First-principles data

1. TaNbAsP [Imm2], under +2.25% shear between [001] and [010]: DFT-PBEsol mean distance to the nearest neighbour 2.535 Å, shortest distance from Nb to its first shell of neighbours 2.511 Å, longest distance from Nb to its first shell of neighbours 2.591 Å
2. GaAl₂InO₆ [Cm], under biaxial strain of +2% in the (001) plane: MACE-MPA-0 (machine-learned potential) volume 11.2 Å³/atom
3. MnFePt₂ [Pmmm]: MACE-MPA-0 (machine-learned potential) (remark: not the ground state) shear modulus (Hill average) 71.04 GPa, Young's modulus (Hill average) 189.8 GPa, Poisson's ratio (Hill average) 0.336, longitudinal speed of sound in a polycrystal 4.469 km/s, transverse speed of sound in a polycrystal 2.220 km/s, elastic Debye temperature 304.7 K
4. Mn₃PtF₈ [P4̄2m]: DFT-PBEsol volume 12.1 Å³/atom
5. TiC3O8 [Cmmm]: DFT-PBEsol lowest optical phonon at the zone centre (negative if imaginary) -721.7 cm⁻¹
6. K2Mn3HfF12 [R-3m]: DFT (r2SCAN) largest spin moment on one atom 4.620 μB
7. anatase-type SnO2 [I41/amd], +2% uniaxial strain along [001]: rigid-ion Morse (force field) energy relative to the unstrained cell 2.485 meV/atom, uniaxial stress, positive in tension 2.974 GPa
8. SnSiO₄ [P2], +2% biaxial strain parallel to (001), zero out-of-plane strain: DFT (LDA) calculated band gap 2.61 eV
9. MgCd₃S₂Se₂ [P3m1]: HSE06@PBE calculated smallest direct gap 1.770 eV
10. Al₂AsSb [P3m1], under biaxial strain of -1% in the (0001) plane: WC energy relative to the unstrained cell 2.226 meV/atom, mean in-plane stress, positive in tension -1.385 GPa
11. Na3LiNb4O12 [C2]: DFT-PBEsol calculated band gap 3.76 eV
12. MgCu2 [Fd-3m], at 5 GPa: DFT-PBEsol lowest optical phonon at the zone centre (negative if imaginary) 112.5 cm⁻¹
13. Sn₃GeO₈ [Pmm2]: SevenNet-l3i5 (machine-learned potential) energy relative to the Immm order 6.373 meV/atom
14. CdZnTeSe [R3m], under +1.2% shear between [11̄00] and [0001]: DFT-PBEsol hole mass (harmonic mean over directions) 0.158 m_e, energy relative to the unstrained cell 0.203 meV/atom, shear stress 0.196 GPa
15. HfTi₂NiSi₄ [Pm], +1.5% biaxial strain parallel to (100), zero out-of-plane strain: PET-OMat-S (machine-learned potential) energy relative to the unstrained cell 5.673 meV/atom, mean in-plane stress, positive in tension 3.792 GPa
16. ScGaAl₂N₄ [Pm], under biaxial strain of +4.5% in the (010) plane: DFT-PBE calculated smallest direct gap 2.712 eV
17. GeSiO₄ [C2/m]: DFT (LDA) (remark: doubtful: it includes the strain energy of another functional's geometry) energy relative to the Pmn21 order -0.672 meV/atom
18. GeSi₅C₆ [P3m1]: optB86b-vdW (remark: doubtful: it includes the strain energy of another functional's geometry) formation energy -0.17 eV/atom
19. KLaRu₂O₆ [P4/mmm], under biaxial strain of -1% in the (100) plane: DFT-PBEsol (remark: doubtful) magnetic moment 0.00 μB/atom
20. CoCuAl₂ [P6̄m2]: rSCAN density of states within about 0.2 eV of the Fermi level 0.325 states/eV per atom, spin polarisation near the Fermi level -5.90 %, largest spin moment on one atom 1.116 μB
21. wurtzite SiGe: LAK (remark: doubtful: it includes the strain energy of another functional's geometry) formation energy 0.06 eV/atom
22. MoWS₄ [P6̄m2], under biaxial strain of +0.8% in the (0001) plane: optB88-vdW hole mass (harmonic mean over directions) 0.692 m_e
23. SnO, nanosheet, uniaxially strained by +3% along a shortest lattice vector: DFT (r2SCAN) mean distance to the nearest neighbour 2.210 Å, height between the outermost atoms 2.351 Å, shortest distance from O to its first shell of neighbours 2.210 Å, longest distance from O to its first shell of neighbours 2.243 Å, transverse strain in the plane -2.904 %
24. ZnWO4 [P2/c], +0.5% biaxial strain in the (001) plane: DFT-PBEsol calculated band gap 2.74 eV